First-principles data

r2SCAN predicts that La₆Ag₃Ga [P2₁/m] has a number of electrons in occupied 5d states per La atom of 2.3, a mean energy of the filled lanthanum 5d states measured from the Fermi level of -1.37 eV, a number of electrons in occupied 4f states per La atom of 0.1, a mean energy of the filled lanthanum 4f states measured from the Fermi level of -1.15 eV, a number of electrons in occupied 4d states per Ag atom of 9.7 and a mean energy of the filled silver 4d states measured from the Fermi level of -5.16 eV. r2SCAN+rVV10 predicts that Ba₆SbAs₂I₃ [C2/m] has a number of electrons in occupied 5p states per Ba atom of 6.0, a centroid of the occupied Ba 5p PDOS (E_VBM = 0) of -13.03 eV, a number of electrons in occupied 5s states per Sb atom of 1.8, a centroid of the occupied Sb 5s PDOS (E_VBM = 0) of -7.14 eV, a number of electrons in occupied 5p states per Sb atom of 5.0 and a centroid of the occupied Sb 5p PDOS (E_VBM = 0) of -0.27 eV. r2SCAN predicts that ScHf₂P [Cmcm] has a number of electrons in occupied 3d states per Sc atom of 1.8, a mean energy of the filled scandium 3d states measured from the Fermi level of -1.48 eV, a number of electrons in occupied 5d states per Hf atom of 3.2, a mean energy of the filled hafnium 5d states measured from the Fermi level of -1.91 eV, a number of electrons in occupied 3p states per P atom of 3.8 and a mean energy of the filled phosphorus 3p states measured from the Fermi level of -4.22 eV. r2SCAN predicts that Li₆Pb₂O₇ [P-1] has a number of electrons in occupied 6s states per Pb atom of 0.9, a centroid of the occupied Pb 6s PDOS (E_VBM = 0) of -6.52 eV, a number of electrons in occupied 6p states per Pb atom of 0.9, a centroid of the occupied Pb 6p PDOS (E_VBM = 0) of -2.98 eV, a number of electrons in occupied 2p states per O atom of 5.1 and a centroid of the occupied O 2p PDOS (E_VBM = 0) of -1.41 eV. r2SCAN gives Nb14RhIr [Cmmm] a number of electrons in occupied 4d states per Nb atom of 4.2, a mean energy of the filled niobium 4d states measured from the Fermi level of -1.88 eV, a number of electrons in occupied 4d states per Rh atom of 8.2, a mean energy of the filled rhodium 4d states measured from the Fermi level of -3.28 eV, a number of electrons in occupied 5d states per Ir atom of 7.8 and a mean energy of the filled iridium 5d states measured from the Fermi level of -3.63 eV. r2SCAN+rVV10 predicts that C₁₅H₁₅MnN₄O₅ [P-1] has a number of electrons in occupied 3d states per Mn atom of 5.8, a centroid of the occupied Mn 3d PDOS (E_VBM = 0) of -1.47 eV, a number of electrons in occupied 2p states per C atom of 2.6, a centroid of the occupied C 2p PDOS (E_VBM = 0) of -5.25 eV, a number of electrons in occupied 2p states per O atom of 4.5 and a centroid of the occupied O 2p PDOS (E_VBM = 0) of -4.99 eV. r2SCAN gives LaAg₂ [Cmcm] a number of electrons in occupied 5d states per La atom of 2.5, a mean energy of the filled lanthanum 5d states measured from the Fermi level of -2.00 eV, a number of electrons in occupied 4f states per La atom of 0.2, a mean energy of the filled lanthanum 4f states measured from the Fermi level of -1.93 eV, a number of electrons in occupied 4d states per Ag atom of 9.8 and a mean energy of the filled silver 4d states measured from the Fermi level of -5.05 eV. r2SCAN gives Ag₂Zn₅Ga₅ [C2/m] a number of electrons in occupied 4d states per Ag atom of 9.8, a mean energy of the filled silver 4d states measured from the Fermi level of -5.40 eV, a number of electrons in occupied 3d states per Zn atom of 10, a mean energy of the filled zinc 3d states measured from the Fermi level of -7.86 eV, a number of electrons in occupied 4s states per Ga atom of 1.4 and a mean energy of the filled gallium 4s states measured from the Fermi level of -5.93 eV. r2SCAN+rVV10 predicts that C₈H₁₂Cl₆CuN₄S₂ [P-1] has a number of electrons in occupied 1s states per H atom of 0.5, a centroid of the occupied H 1s PDOS (E_VBM = 0) of -7.15 eV, a number of electrons in occupied 3p states per S atom of 3.7, a centroid of the occupied S 3p PDOS (E_VBM = 0) of -3.86 eV, a number of electrons in occupied 3p states per Cl atom of 5.5 and a centroid of the occupied Cl 3p PDOS (E_VBM = 0) of -2.15 eV. r2SCAN predicts that Ti₅NbZn₄ [P4/mmm] has a number of electrons in occupied 3d states per Ti atom of 3.1, a mean energy of the filled titanium 3d states measured from the Fermi level of -1.39 eV, a number of electrons in occupied 4d states per Nb atom of 4.5, a mean energy of the filled niobium 4d states measured from the Fermi level of -1.52 eV, a number of electrons in occupied 3d states per Zn atom of 9.9 and a mean energy of the filled zinc 3d states measured from the Fermi level of -7.32 eV. r2SCAN+rVV10 predicts that C₆H₁₆F₄N₂Si [P2₁] has a number of electrons in occupied 2p states per C atom of 3.1, a centroid of the occupied C 2p PDOS (E_VBM = 0) of -3.56 eV, a number of electrons in occupied 2p states per F atom of 5.7 and a centroid of the occupied F 2p PDOS (E_VBM = 0) of -2.64 eV. r2SCAN predicts that CaLaCuSn [F-43m] has a number of electrons in occupied 5s states per Sn atom of 1.5, a mean energy of the filled tin 5s states measured from the Fermi level of -7.46 eV, a number of electrons in occupied 5p states per Sn atom of 3.4 and a mean energy of the filled tin 5p states measured from the Fermi level of -2.02 eV. r2SCAN+rVV10 gives C₂₂H₁₆CuN₁₀O₆ [P-1] a number of electrons in occupied 2p states per N atom of 2.8, a centroid of the occupied N 2p PDOS (E_VBM = 0) of -5.68 eV, a number of electrons in occupied 1s states per H atom of 0.7 and a centroid of the occupied H 1s PDOS (E_VBM = 0) of -6.26 eV. r2SCAN gives Na₂Mg₃F₈ [C2/m] a number of electrons in occupied 2p states per F atom of 5.8 and a centroid of the occupied F 2p PDOS (E_VBM = 0) of -1.21 eV. r2SCAN gives Li3PaU2Se6 [C2/m] a number of electrons in occupied 4p states per Se atom of 4.6 and a mean energy of the filled selenium 4p states measured from the Fermi level of -3.86 eV. r2SCAN+rVV10 gives Cs₃Rb₂NaAs₂ [P3m1] a number of electrons in occupied 5p states per Cs atom of 6.0, a centroid of the occupied Cs 5p PDOS (E_VBM = 0) of -9.85 eV, a number of electrons in occupied 4p states per Rb atom of 6.0, a centroid of the occupied Rb 4p PDOS (E_VBM = 0) of -12.21 eV, a number of electrons in occupied 4s states per As atom of 1.8 and a centroid of the occupied As 4s PDOS (E_VBM = 0) of -8.46 eV.